Relaxed structures from a DFT study of the ligand transfer F* + BCl3 → Cl* + BFCl2, which hands Cl to a top Zr atom (originally bonded to 6 F) on β-ZrF4(-111)

They can include metastable forms and reference structures, such as a clean host or a free molecule. Learned potentials proposed many of the starting structures, and made any amorphous part.

A slab (BCl3F108Zr27), relaxed in r2SCAN+rVV10 with the first 40 atoms held:
139
Lattice="12.5928 0 0 -5.6259 14.2797 0 0 0 27.5" pbc="T T F"
F 6.562 5.092 6
F 6.148 13.282 6.017
F -0.37 8.184 6.238
F 1.135 10.67 6.421
F 6.27 8.835 6.526
F -0.159 4.394 6.559
F 0.443 13.901 6.705
F 3.51 0.959 6.776
F 0.489 1.557 6.794
F 4.364 11.042 6.801
F -3.847 11.376 6.829
F 8.179 2.036 6.931
F 2.119 6.652 6.933
F -2.265 6.295 7.135
F 5.268 2.695 7.272
Zr 12.093 0.12 7.498
Zr 0.02 9.569 7.461
F -1.667 10.677 7.642
F 10.385 1.208 7.726
Zr 5.885 4.556 7.659
F 4.163 5.598 7.713
Zr 5.387 9.849 7.846
Zr 4.942 0.502 7.925
Zr -1.109 5.087 8.024
F 9.955 3.728 8.215
F 3.912 8.376 8.154
F -2.123 13.208 8.306
F -4.617 13.315 8.34
F 6.993 10.913 8.529
F 7.528 3.866 8.616
F 1.436 8.527 8.563
Zr -3.421 11.593 8.655
F 5.202 13.104 8.728
Zr 8.681 2.07 8.759
F 0.542 6.084 8.799
Zr 2.582 6.747 8.757
F -1.248 8.412 8.835
F 6.688 1.378 8.873
F 6.454 6.139 8.859
F 0.396 10.797 9.154
F 6.276 8.595 9.336
F -0.285 3.621 9.378
F -3.405 9.604 9.4
F 8.807 0.093 9.454
F -0.17 0.95 9.476
F 4.4 10.832 9.536
F 0.054 13.413 9.463
F 4.039 1.559 9.569
F 5.017 3.983 9.569
F 2.646 4.787 9.679
F -1.962 6.074 9.758
F 4.333 6.815 10.076
F 8.292 7.268 10.138
F 10.354 2.153 10.176
F -1.765 11.544 10.174
F 2.148 12.14 10.18
F 1.725 2.497 10.375
Zr -2.415 7.994 10.417
Zr 4.073 12.694 10.379
F -4.276 12.038 10.613
Zr 6.248 7.141 10.72
F 7.94 2.643 10.809
Zr 3.616 3.164 10.762
F 1.863 7.274 10.794
Zr 0.133 11.918 10.834
Zr -0.319 2.307 10.963
F -0.484 7.898 11.142
F 5.954 12.76 11.115
F 6.801 5.165 11.225
F 0.798 9.949 11.431
F 5.647 8.982 11.607
F 5.59 2.807 11.655
F -0.854 4.248 11.727
F -2.532 9.364 11.836
F -0.503 13.793 11.842
F 0.293 0.477 11.872
F 3.745 14.082 11.882
F 4.004 11.332 11.995
F 9.226 4.316 12.142
F 3.52 4.613 12.144
F -2.541 6.713 12.132
F 3.455 1.709 12.189
F 3.125 8.943 12.173
F -3.11 13.614 12.312
F 5.055 6.656 12.425
F 7.463 7.392 12.411
F 10.872 1.941 12.519
Zr 7.283 3.627 12.49
Zr 1.077 8.191 12.492
F -1 11.425 12.533
F 1.44 12.155 12.491
Zr 7.553 12.762 12.517
F 0.914 2.779 12.656
F -0.115 6.501 13.14
F 6.29 11.137 13.114
F -3.761 11.175 13.09
Zr -1.754 5.163 13.328
F 2.356 6.694 13.313
Zr 4.717 9.738 13.263
F 8.162 2.016 13.416
Zr 4.097 0.039 13.524
F -0.715 8.897 13.551
F 5.58 13.563 13.582
F 5.541 4.229 13.662
Zr 9.906 0.723 13.871
F 7.772 5.188 13.85
F 1.603 9.718 13.891
Zr 4.06 5.735 14.027
Zr -2.102 10.391 14.002
F 9.105 8.754 14.112
F 5.082 1.516 14.233
F 6.448 8.889 14.233
F 2.892 13.507 14.249
F 4.086 8.18 14.336
F -4.718 13.253 14.32
F 0.251 13.395 14.349
F 10.127 3.706 14.388
F 2.749 4.014 14.408
F -0.075 4.366 14.444
F 2.468 1.144 14.495
Zr 7.775 7.238 14.51
F 3.652 10.979 14.503
F -2.133 12.633 14.48
F 9.794 6.375 14.633
Zr 1.595 11.792 14.552
F -0.482 1.57 14.661
Zr 1.144 2.703 14.749
F 5.874 6.431 14.865
F -0.228 10.972 14.961
F 0.884 7.476 15.489
F 9.701 1.107 15.691
F 3.475 6.01 15.807
F -2.562 10.347 15.825
F 7.891 7.451 16.367
F 1.897 12.096 16.38
B 1.347 7.616 16.723
Cl 1.279 2.872 17.07
Cl 2.318 9.01 17.093
Cl 0.882 6.455 17.918

A slab (BCl3F108Zr27), relaxed in r2SCAN+rVV10 with the first 40 atoms held:
139
Lattice="12.5928 0 0 -5.6259 14.2797 0 0 0 27.5" pbc="T T F"
F 6.562 5.092 6
F 6.148 13.282 6.017
F -0.37 8.184 6.238
F 1.135 10.67 6.421
F 6.27 8.835 6.526
F -0.159 4.394 6.559
F 0.443 13.901 6.705
F 3.51 0.959 6.776
F 0.489 1.557 6.794
F 4.364 11.042 6.801
F -3.847 11.376 6.829
F 8.179 2.036 6.931
F 2.119 6.652 6.933
F -2.265 6.295 7.135
F 5.268 2.695 7.272
Zr 12.093 0.12 7.498
Zr 0.02 9.569 7.461
F -1.667 10.677 7.642
F 10.385 1.208 7.726
Zr 5.885 4.556 7.659
F 4.163 5.598 7.713
Zr 5.387 9.849 7.846
Zr 4.942 0.502 7.925
Zr -1.109 5.087 8.024
F 9.955 3.728 8.215
F 3.912 8.376 8.154
F -2.123 13.208 8.306
F -4.617 13.315 8.34
F 6.993 10.913 8.529
F 7.528 3.866 8.616
F 1.436 8.527 8.563
Zr -3.421 11.593 8.655
F 5.202 13.104 8.728
Zr 8.681 2.07 8.759
F 0.542 6.084 8.799
Zr 2.582 6.747 8.757
F -1.248 8.412 8.835
F 6.688 1.378 8.873
F 6.454 6.139 8.859
F 0.396 10.797 9.154
F 6.276 8.597 9.337
F -0.283 3.616 9.372
F -3.405 9.606 9.402
F 8.808 0.093 9.457
F -0.17 0.947 9.476
F 4.4 10.832 9.536
F 0.054 13.412 9.465
F 4.041 1.557 9.571
F 5.017 3.983 9.568
F 2.645 4.788 9.676
F -1.958 6.076 9.758
F 4.334 6.815 10.078
F 8.294 7.268 10.133
F 10.354 2.152 10.175
F -1.764 11.544 10.178
F 2.149 12.137 10.177
F 1.725 2.497 10.374
Zr -2.415 7.995 10.417
Zr 4.073 12.693 10.381
F -4.276 12.04 10.61
Zr 6.25 7.143 10.722
F 7.939 2.64 10.808
Zr 3.616 3.167 10.76
F 1.863 7.28 10.792
Zr 0.135 11.916 10.835
Zr -0.32 2.306 10.959
F -0.483 7.909 11.143
F 5.954 12.764 11.116
F 6.804 5.166 11.224
F 0.804 9.95 11.44
F 5.643 8.985 11.608
F 5.591 2.805 11.655
F -0.858 4.245 11.717
F -2.528 9.365 11.838
F -0.502 13.792 11.845
F 0.292 0.48 11.873
F 3.742 14.079 11.887
F 4.008 11.328 11.995
F 9.227 4.312 12.131
F 3.539 4.615 12.133
F -2.543 6.713 12.129
F 3.452 1.713 12.191
F 3.12 8.945 12.19
F -3.112 13.621 12.308
F 5.07 6.663 12.428
F 7.474 7.405 12.408
F 10.873 1.94 12.518
Zr 7.282 3.627 12.487
Zr 1.077 8.184 12.495
F -0.991 11.421 12.54
F 1.445 12.16 12.488
Zr 7.552 12.765 12.516
F 0.91 2.785 12.654
F -0.113 6.488 13.111
F 6.29 11.139 13.118
F -3.758 11.178 13.078
Zr -1.76 5.158 13.319
F 2.37 6.683 13.292
Zr 4.721 9.735 13.271
F 8.16 2.014 13.414
Zr 4.093 0.05 13.519
F -0.716 8.891 13.567
F 5.58 13.567 13.584
F 5.547 4.232 13.662
F 7.78 5.19 13.841
Zr 9.905 0.725 13.872
F 1.593 9.723 13.909
Zr 4.067 5.737 14.033
Zr -2.108 10.396 14.003
F 9.118 8.755 14.115
F 5.083 1.522 14.233
F 6.453 8.893 14.235
F 4.087 8.174 14.349
F -4.716 13.252 14.319
F 2.891 13.506 14.257
F 10.118 3.7 14.38
F 2.738 4.014 14.381
F -0.087 4.37 14.438
F 0.252 13.396 14.354
F 2.466 1.149 14.5
Zr 7.783 7.238 14.507
F 3.647 10.974 14.502
Zr 1.589 11.799 14.55
F -2.13 12.646 14.469
F 9.799 6.371 14.627
F -0.482 1.575 14.667
Zr 1.143 2.711 14.744
F 5.894 6.44 14.862
F -0.238 10.967 14.981
F 0.965 7.433 15.365
F 9.698 1.108 15.692
F 3.545 5.94 15.828
F -2.63 10.417 15.809
F 7.921 7.458 16.364
F 1.908 12.057 16.381
B 0.723 8.066 16.504
Cl 1.278 2.947 17.061
Cl -0.879 7.979 17.158
Cl 2.012 8.953 17.245
